First-principles data

At the DFT-r2SCAN level, Li<sub>2</sub>YbNb<sub>2</sub>O<sub>7</sub> (Imm2, #44) shows a plasma frequency of 1.75 eV, a rms Fermi velocity of 1.44 ×10⁵ m/s, a resistivity times mean free path of 59.4 ×10⁻¹⁶ Ω m², a lowest plasma frequency of 0.02 eV, a highest plasma frequency of 2.21 eV and a resistivity times mean free path along best axis of 38.9 ×10⁻¹⁶ Ω m².